Within r²SCAN+rVV10, La in place of Hf paired with a vacancy of O at the head-to-tail 90° domain wall on (011) in polar orthorhombic (Pca21) HfO2 (a twin that exchanges b and c, by the operation (a,c,b), charge +1, defect at (0, 0, 0) and (0.25, -0.25, -0.25) of the non-polar parent's cell, 3-fold O site, one defect per 74 Å² of wall) is found to have a minimum bond length at La in the minimum-energy configuration at the domain wall of 2.19 Å, a Bader charge of La at its most stable site at the domain wall of 2.12 e, a shortest bond length of La in the energetically favoured domain of 2.19 Å and a Bader charge of La in its preferred domain of 2.11 e.